[BEEF-vdW on rev-vdW-DF2 geometries] bare Nb(110), ordered monolayer of the phosphonic acid C4H11O3P (R-PO(OH)2 → RPO3H* + ½ H2, R = butyl) (remark: this kind of calculation missed its lab check): surface density that minimises the energy per adsorbed molecule (3.72, 4.34 and 5.21 compared) = 3.72 molecules/nm²
[ωB97X-D3(BJ)] reactant complex of the gas-phase oxidative addition Ru(dmbd)(CO)2 + HF → RuH(dmbd)F(CO)2, singlet; dmbd: 2,3-dimethylbutadiene: F–H separation for the bond that undergoes scission in the reaction = 0.95 angstrom, Mayer bond order of the F–H bond broken in the reaction = 0.88, r_Ru–F (bond formed during the reaction) = 2.51 angstrom, Mayer bond index of the Ru-F bond that the reaction creates = 0.15, r_Ru–H (bond formed during the reaction) = 2.36 angstrom, Mayer bond index of the Ru-H bond that the reaction creates = 0.04
[r2SCAN+rVV10] clean ZnO(10-10) (wurtzite), band of the Zn-O stretch of O bonded to Hf and three Zn (mixed with the motion of the slab's own bonds; one mode per cell) at the reacting site after the step HfCl4 → HfCl3* + Cl*, supercell cross-section 1.3 nm² (remark: the product may have lower forms): average interatomic distance in the bonds that stretch = 2.080 angstrom, Cartesian spring constant between the bonded atoms along the internuclear axis = 1.5 eV/Å²
[r2SCAN] elemental ruthenium (P63/mmc, #194), bound vacancy–sulfur pair, S neighboring 9 Ru, incl. vacancy formation, μ_S from S2(g) (remark: not checked against measurements): solution energy without ZPE correction = 1.27 eV, E_sol (with ZPE) = 1.28 eV
[RPBE//rev-vdW-DF2] Al(C2H5)3 on Al-terminated RuAl(100) pre-covered with 2.5 EtCp nm⁻², cell cross-section 1.61 nm^2 (remark: the same calculation in rev-vdW-DF2 missed its lab check on clean surfaces; the clean surface's cell may differ in width; it binds differently on the clean surface): weakening of adsorption relative to the clean surface (positive if weaker) = 0.83 eV
[r2SCAN+rVV10] 8-formula-unit SrTiO3 perovskite supercell with 4 Bi substituted for Sr and 4 Sc for Ti, monoclinic Cc, single special quasirandom structure at zero stress, pseudocubic axes a ≤ b ≤ c (remark: not checked against measurements): lattice parameter a = 3.969 angstrom, b = 4.007 angstrom, cell length c = 4.007 angstrom, V_cell/Z = 63.74 Å³, mean octahedron–anion–octahedron bond angle = 157.7 °, maximum deviation of the cell angles from 90° = 0.4 °
[harmonic transition-state theory on rev-vdW-DF2] the reaction Sc(acac)3* → Sc(CH3C(O)CHC(CH2)O)(acac)2* + H* on Al/Sc-terminated Al3Sc(111) precovered with 1.5 acac per nm², 2.03 nm² cell, acac: acetylacetonate (remark: this method missed its lab check on clean surfaces' barriers; the barrier may be too high, as the path starts above the reactants' lowest state; the layer rearranges into a higher form than its reference, and a lower one may exist; may be too fast, as any rise to the separated fragments isn't counted): log₁₀ of the forward rate constant k_f (s⁻¹) at 200 °C = 3.3, log₁₀ of the forward rate constant k_f (s⁻¹) at 300 °C = 4.9, log₁₀ of the forward rate constant k_f (s⁻¹) at 400 °C = 6.1, log10 γ (reaction probability per gas-phase collision with the surface, no blocking by the layer, 300 °C) = 0.0
[r2SCAN on r2SCAN+rVV10 geometries] Pca2_1 ZrO2 (011) slab in vacuum (8 cation layers), c as the polar axis, biaxial strain of -3%, no adsorbates (remark: not checked against measurements): ΔE_bulk of the parent crystal at the same strain vs. the strain-free m-phase (P21/c) = 132.6 meV per cation
[HSE06 on r2SCAN geometries] amorphous In-Zn mixed oxide with a molar In-to-Zn ratio of 1:2, O atom (bonded to 2 In and 2 Zn; 2.71 Å from the defect) at an O vacancy with one H 4.2 Å away (charge -1; as H on metal; the missing O was bonded to 2 In and 2 Zn; the metals nearest to the vacant site are In at 1.6 Å, Zn at 2.0 Å, Zn at 2.5 Å, In at 3.1 Å and Zn at 3.3 Å) (remark: such values missed their lab check; a learned potential made the glass; it may ionize in a larger cell; metals trap two of the electrons, and in HSE06 such forms are almost never as stable as charge +1): C_Q (e²qQ/h) of ¹⁷O = -0.98 MHz
[r2SCAN with half a core hole] amorphous In-Ga mixed oxide with a molar In-to-Ga ratio of 1:5, O atom (neighbours Ga at 1.86 Å (which has 4 O), Ga at 1.88 Å (4 O), Ga at 1.96 Å (3 O); 2.9 Å from the defect) at an O vacancy (charge 0; the missing O was bonded to 3 Ga; nearest metals Ga at 1.4 Å, Ga at 1.5 Å, Ga at 2.3 Å, Ga at 2.7 Å and Ga at 3.4 Å) (remark: such values missed their lab check; a learned potential made the glass; includes a lasting rearrangement of the glass): shift in the O K-edge absorption threshold with respect to the same atom without the defect = -0.36 eV, shift in the center of gravity of the O K-edge absorption relative to the same atom without the defect = -0.24 eV
[PBEsol on HSE06 geometries] wurtzite AlN (P63mc), Mg on Al's site next to interstitial H, charge -1, spin 1/2, about Cs symmetry, nucleus: N with 3 Al at 1.84 to 1.87 Å, 1 Mg at 2.04 Å and 1 H at 2.07 Å, 2.07 Å from the atom with the most spin, mean of 2 alike (remark: this charge is never the stable one): ¹⁴N isotropic hyperfine coupling constant = 17.0 MHz, ¹⁴N anisotropic hyperfine constant b (A∥ = a + 2b) = 4.76 MHz, e²Qq/h (¹⁴N) = -0.65 MHz, ∫(ρ↑ − ρ↓) dV over the atom's Voronoi cell = 0.092 electrons
[PBEsol] polar orthorhombic (Pca21) Hf0.5Zr0.5O2 with Ti on 12.5% of the cation sites, (001) film at -2% biaxial strain, one quasi-random Hf14Zr14Ti4O64 cell, uniform polarization reversal with the polar and spacer layers swapping roles (remark: not checked against measurements): ferroelectric switching barrier = 66.5 meV per formula unit, energy of the polarization-reversed state with respect to the starting state, for a fixed dopant arrangement = 0.3 meV per formula unit, spontaneous polarization P_s (half the switched charge along c) = 63.1 μC/cm²
[LAK on r2SCAN geometries] In-Ga-Zn oxide (amorphous, 5:1:3 metal atomic ratio), O atom (bonded to 1 In, 1 Ga and 1 Zn; to 2 In, 1 Ga and 1 Zn without the defect; 2.83 Å from the defect) at interstitial H (charge -1; as a hydroxyl; nearest metals Zn at 2.3 Å, In at 2.6 Å, Ga at 2.8 Å, In at 2.9 Å and Zn at 3.0 Å) (remark: such values missed their lab check; a learned potential made the glass; it may ionize in a larger cell; metals trap two of the electrons, and in HSE06 such forms are almost never as stable as charge +1): C_Q (e²qQ/h) of ¹⁷O = 4.98 MHz
[ωB97M-V/SMD//B3LYP-D4] the aqueous cleavage of the Y-O bond of Y(OH)2(H2O)-OSi(OH)3 (a cluster model of a silicate of Y) by H2O2 (keeping its O-O bond), 3 further explicit waters, etchant at 1 mol/L, a path on which the metal first binds the new group (remark: this method missed its lab check; the metal has fewer neighbors than in many solids, so may react far more easily than its film; the metal may hold too few waters; ωB97M-V's barriers on metals are below measured ones; forms with a further bridge, which can be much lower, were left out): ΔG‡(25 °C, largest rise from reactants or any earlier minimum) = 34.9 kJ mol⁻¹, common logarithm of the transition-state theory (TST) rate per bond per second in 1 molar etchant at 25 °C = 6.7
[PBE0-D3(BJ)/SMD//B3LYP-D4] reaction of the F⁻ anion with ScF2(H2O)–OSc(OH)2(H2O) (model compound for Sc2O3) that cleaves the Sc–O linkage in water, 3 additional explicit water molecules, 1 M etchant, pathway in which the metal first binds the incoming group (remark: this method missed its lab check; the metal has fewer neighbors than in many solids, so may react far more easily than its film; the metal may hold too few waters; ωB97M-V's barriers on metals are below measured ones; forms with a further bridge, which can be much lower, were left out): common logarithm of the transition-state theory (TST) rate per bond per second in 1 molar etchant at 25 °C = 5.2
[r2SCAN+rVV10] clean Al(111), reaction Si2H6 → SiH3* + SiH3* (dissociative adsorption), periodic surface cell, 1.10 nm²: TS bond length of the Si–Si bond that is cleaved = 2.56 angstrom, lower bound on the size of the imaginary frequency along the reaction coordinate at the TS = 425 cm^-1
[r2SCAN+rVV10//rev-vdW-DF2] reaction SiHCl3* → SiHCl2* + Cl* on Si-terminated CoSi2(111) precovered with 3.4 (EtCp) per nm², cell cross-section 1.49 nm^2 (remark: the same calculation in rev-vdW-DF2 missed its lab check on clean surfaces' barriers; the layer has a lower arrangement that the search missed; the barrier may be too high, as the path starts above the reactants' lowest state; the barrier may be too low, as DFT didn't follow the whole path): transition-state energy relative to the adsorbed reactant = 2.01 eV, saddle-point energy with respect to the gaseous reactant = 1.57 eV
[HSE06-D3(BJ)//r2SCAN+rVV10] amorphous Si2N2O with 1.7 NH2, 3.4 OH and 3.4 NH per nm², etch step (*O)SiF3 + HF(g) → *OH + SiF4(g) (HF breaking the last Si-O back bond, with a neighbouring group of the surface as the proton's relay; once the site has reacted with 2 HF; the site also has a dative bond to *NH2), at the Si that starts bonded to F at 1.64, F at 1.64, F at 1.67, N at 1.74 and O at 1.77 Å, whose 1.77 Å bond breaks, 1.18 nm² cell (remark: one patch of a glass that a learned potential made; one site of one small amorphous model; the reference surface relaxed to a lower form; the surface is metastable, as it has a lower form): calculated electronic band gap of the thin slab prior to the step, with surface states included = 5.29 eV, energy of the highest occupied state of the initial slab, referenced to vacuum = -6.74 eV, LUMO level of the slab before the etch step (E_vac = 0) = -1.46 eV
[r2SCAN+rVV10] monoclinic HfO2, space group P21/c, with Ce substituted on 12.5% of the cation sublattice, on a (001) polar-phase template at -2% epitaxial strain, in its own energetically favored orientation, one Hf28Ce4O64 quasirandom configuration (remark: the monoclinic phase is strongly distorted): calculated density = 9.888 g cm⁻³, effective phonon frequency of the polar modes = 324 cm^-1
[r2SCAN] Zn at the coincidence-site interface formed by Cu(111) and wurtzite-type AlN(000-1) with N termination, substitutional solute on the Cu sublattice at 0.8 Å from the interfacial plane, 0.72 nm² per solute, 13:9 supercell matching, rotation 13.9°, in-plane strain in AlN of -2.2% and -2.2% (remark: not checked against measurements; an idealized interface, with no sites tried inside the AlN; the cell's two interfaces act on each other across the thin layer): energy of the segregated solute minus that of the solute on a substitutional site in bulk Cu = -0.45 eV
[transition-state theory on HSE06-D3(BJ)//r2SCAN+rVV10 with a CCSD(T) cluster correction] α-cristobalite SiO2(101) surface with 4.9 single silanols/nm², etch step (*CH2)Si(CH3)3 + H2O(g) → *CH3 + Si(CH3)3(OH)(g) (H2O breaking the last Si-C back bond), supercell cross-section 1.63 nm² (remark: r2SCAN+rVV10 missed its lab check on barriers): log₁₀ of the barrier-crossing rate (s⁻¹ per free site) from the gas phase at 25 °C and 1 Torr = -28.2, log₁₀ of the barrier-crossing rate (s⁻¹ per free site) from the gas phase at 250 °C and 1 Torr = -15.8, log₁₀ of the barrier-crossing rate (s⁻¹ per free site) from the gas phase at 600 °C and 1 Torr = -9.1, log₁₀ of the surface reaction rate constant k (s⁻¹) from the adsorbed state at 25 °C = -26.7, log₁₀ of the surface reaction rate constant k (s⁻¹) from the adsorbed state at 250 °C = -10.3, log₁₀ of the surface reaction rate constant k (s⁻¹) from the adsorbed state at 600 °C = -1.7
[r2SCAN on r2SCAN+rVV10 geometries] bare θ-TaN(0001), ending in Ta, N atom (in C4H12NSi; bonded to 2 C and Si, and to Ta of the surface) of reacted SiMe3(NMe2) (split into C4H12NSi (on Ta), CH2 (on Ta) and H (on Ta)), coverage 1.12 per nm² (remark: the surface is metastable, as it has a lower form; other products may be lower): ground-state q_Bader(N) = -1.50 e, Bader charge on N in the core-hole state, including the charge of the hole = -1.33 e, adsorbate Bader electron gain in the core-hole state (overstates charge transfer) = 0.64
[LAK on r2SCAN geometries] In-Ga-Zn oxide (amorphous, 3:1:2 metal atomic ratio), O atom (bonded to 3 In and 1 Zn; 3.52 Å from the defect) at an O vacancy with one H 2.3 Å away (charge -1; as H on metal; the missing O was bonded to 3 In and 1 Ga; the metals nearest to the vacant site are Ga at 1.8 Å, In at 2.1 Å, In at 2.3 Å, In at 2.7 Å and Zn at 3.0 Å) (remark: such values missed their lab check; a learned potential made the glass; the structure isn't a minimum in HSE06; it may ionize in a larger cell; metals trap two of the electrons, and in HSE06 such forms are almost never as stable as charge +1): C_Q (e²qQ/h) of ¹⁷O = -3.20 MHz
[HSE06] monoclinic HfO2 (P21/c), Al on Hf's site next to In on Hf's site, charge -1, spin 1/2, about C1 symmetry (remark: this charge is never the stable one): total aluminum spin population = -0.01 electrons, total hafnium spin population = -0.02 electrons, total indium spin population = 0.01 electrons, total oxygen spin population = 1.02 electrons
[r2SCAN+rVV10] bilayer of MoSiGeN4 (N-Si-N-Mo-N-Ge-N from the bottom) on MoSi2N4 in AbBcBbA CbBaBbC stacking, sites labeled bottom to top, uppercase for anions and lowercase for cations, strained to the same lattice parameter (remark: not checked against measurements): VBM at Γ relative to the vacuum level above = -5.919 eV, share of the VBM partial charge density in layer 1 from the bottom = 35 %, share of the VBM partial charge density in layer 2 from the bottom = 65 %, K-point conduction-band minimum (CBM) measured from the upper-surface vacuum level = -4.260 eV, layer 1 contribution to the CBM (layers counted from the bottom) = 0.00 %, layer 2 contribution to the CBM (layers counted from the bottom) = 100 %
[HSE06 on r2SCAN geometries] amorphous In-Ga oxide (In:Ga = 1:2), Ga atom (bonded to 5 O; to 4 O without the defect; 3.73 Å from the defect) at an O vacancy (charge +2; the missing O was bonded to 3 Ga; nearest metals Ga at 2.0 Å, Ga at 2.1 Å, Ga at 2.2 Å, In at 3.2 Å and Ga at 3.7 Å) (remark: such values missed their lab check; a learned potential made the glass; includes a lasting rearrangement of the glass): quadrupole interaction constant C_Q of the ⁷¹Ga nucleus = 23.9 MHz
[RPBE on rescaled r2SCAN geometries] ZrN (Fm-3m), interstitial O, under 1 bar of O2, if no compound forms (remark: not checked against measurements): log10 of the oxygen solubility (atoms per host atom) at 100 °C = -3.7, log10 of the oxygen solubility (atoms per host atom) at 400 °C = -4.3, log10 of the oxygen solubility (atoms per host atom) at 800 °C = -4.6
[r2SCAN on HSE06 geometries] corundum (aluminum(III) oxide), complex formed by F replacing O and Ca replacing Al, charge +1, spin 1/2, about C1 symmetry, nucleus: F with 2 Al at 1.83 to 1.99 Å and 1 Ca at 2.10 Å, part of the defect, 5.73 Å from the atom with the most spin (remark: in a test radical the isotropic part was over 25% off the all-electron value): isotropic ¹⁹F hyperfine coupling constant = -1.03 MHz, ¹⁹F axial hyperfine parameter (A∥ − a_iso)/2 = 0.81 MHz
[RPBE//rev-vdW-DF2] splitting of surface-bound Ni(CH2CHCH2)2 into surface-bound Ni(CH2CHCH2)(CH2CHCH) and H on the Ni/Si-terminated (111) face of NiSi already carrying 5.2 adsorbed iodine atoms per square nanometer, cell cross-section 1.16 nm^2 (remark: the layer rearranges into a higher form than its reference, and a lower one may exist; the reactant is unbound in this method, so this means little): transition-state energy relative to the adsorbed reactant = 1.09 eV
[rev-vdW-DF2] Al-terminated NiAl(100) slab with one Ru atom substituted for Al in its uppermost atomic plane (remark: this method missed its lab check on pure metals; the clean slab may be magnetic): formation energy of substitutional Ru on the Al site (referenced to the elemental solids) = 0.89 eV
[r2SCAN with HSE06 band edges] Al3InP4 (P-43m, #215), interstitial Cu atom, ordered alloy, under the most favorable growth conditions for the defect, Δμ_Cu = 0 eV relative to the elemental phase (remark: a lower state may be missing; not checked against measurements): defect formation energy ΔH_D,q (q = +1, E_F = E_V) = -0.19 eV, defect formation energy ΔH_D,q (q = -1, E_F = E_V) = 4.72 eV, defect formation energy E^f for a mid-gap Fermi level = 1.01 eV
[r2SCAN] gallium mononitride (P63mc, #186), Y_Ga at the perfect basal screw dislocation, Burgers vector 1/3⟨11-20⟩, line along ⟨11-20⟩, core structure: shuffle set, in the middle of a six-membered ring, one defect per 12.7 Å of line (remark: this method missed its lab check in Si): binding energy to the dislocation (positive = attractive) at a Fermi level 0.16 eV above the VBM = 1.73 eV, binding energy to the dislocation (positive = attractive) at a Fermi level 2.15 eV above the VBM = 1.73 eV